Simulation summary

formula	symmetry	system	theory	remark	surface energy per unit area [J m-2]
(101̄1)-oriented AuScW₂N₄ surface	R3̄m, #166	-	r²SCAN	-	2.02
(112̄2)-oriented Ni₂GeAs surface	P6̄m2, #187	spin-unpolarized	LDA	perhaps lowered by a distortion	1.38
(101̄2)-oriented Ti₃C surface	P6̄m2, #187	-	PBEsol	-	2.46
(151)-oriented Y₂NiSn₆ surface	Cmmm, #65	spin-unpolarized	r²SCAN	-	0.89
cadmium thiogallate (CdGa₂S₄)	-	(101)-oriented surface	r2SCAN+rVV10	-	0.68
(022̄1)-oriented Ta₂MnAl₃ surface	R3̄m, #166	-	r²SCAN	-	2.17
(0001)-oriented KLa₂Te₃ surface	P6₃/mmc, #194	-	PBEsol	-	0.37
La3GaN	Cmcm	(131) surface	r²SCAN	-	0.77
(121̄)-oriented CaNd₃Ru₄O₁₂ surface	Pm, #6	-	r²SCAN	-	1.49
(112̄0)-oriented LaBiMgTiO₆ surface	R3, #146	-	r²SCAN	-	1.25
(101)-oriented CeThO₄ surface	P4/mmm, #123	-	PBEsol	-	0.86
(111̄)-oriented Pd₇B₄ surface	C2/c, #15	-	r²SCAN	-	1.45
KBaPdTaO6	P63mc	(10-11) surface	r2SCAN+rVV10	may be polar	1.47
(112)-oriented CaLaGaHfO₆ surface	Pc, #7	-	r²SCAN	-	1.35
(101̄2)-oriented ZrN surface	P6₃/mmc, #194	-	LDA	-	2.41
(2̄12)-oriented Li₇AlNb₂O₁₀ surface	P1̄, #2	-	r²SCAN	-	0.94
(111)-oriented olivine-type BeAl₂O₄ surface	-	-	r²SCAN	-	1.99
(112̄0)-oriented Zn₃Se₂S surface	P3m1, #156	-	r2SCAN+rVV10	-	0.57
(111)-oriented Zr₆ON₂ surface	Pnnm, #58	-	r²SCAN	-	2.01
Zr4Ru7Si2Sb2	Cmm2	(111) surface	PBEsol	-	1.72
(0001)-oriented AcSCl surface	R3̄m, #166	-	r2SCAN+rVV10	-	0.33
TaNbN2	P63mc	(10-10) surface	r²SCAN	-	2.59
(102)-oriented La₃CoGa₂ surface	P4/mmm, #123	-	r²SCAN	-	0.87
(110)-oriented UCo₁₅Ga₁₆ surface	Fm3̄m, #225	-	r²SCAN	-	1.29